SnSiGe<sub>2</sub>(010) slab in Pmc2<sub>1</sub>, no. 26, H-terminated 7.1 Å slab / vdW-DF2 / electron affinity: 3.86 eV